lutetium indium oxide (Lu7InO12) [Pm, no. 6], with the lattice vectors of Sc7InO12 / r2SCAN / static permittivity: 15.4